Within DFT (r2SCAN), IrNiGe2Si2 [No. 166] is found to have a DOS near E_F (about ±0.4 eV) of 0.283 states/eV per atom.
Within DFT-PBEsol, a (1 0 0)-oriented surface of calcium nickel ruthenium germanide CaNiRuGe2 [No. 119] (4.0 Å film) is found to have a DOS near E_F (about ±0.2 eV) of 0.819 states/eV per atom.
A (10-11)-oriented surface of AlB2-type zirconium diboride (12.9 Å film) was studied in MS-B86bl, where its DOS near E_F (about ±0.2 eV) equals 0.204 states/eV per atom.
A slab cut parallel to the (100) plane of Mg-Sc-Hf compound MgScHf (about 8 Å thick, with Ag for the outermost Mg) was studied in DFT (LDA), where its DOS near E_F (about ±0.2 eV) equals 1.344 states/eV per atom.
Within DFT (r2SCAN), a (1 0 0)-oriented surface of sodium silver chloride NaAg4Cl5 [No. 139] (3.9 Å film) is found to have a surface energy of 0.34 J m-2.
Hg4PoTe3 [No. 221] was studied in DFT-PBEsol, where its bulk modulus equals 58 GPa.
Within HISS+SOC, a 2D sheet of Hf2SSe3 [No. 10] (1 layer) is found to have an electron affinity χ of 4.88 eV.
Within mBEEF, the Pt-Sn compound Pt2Sn3 [No. 194] is found to have a DOS near E_F (about ±0.4 eV) of 0.302 states/eV per atom.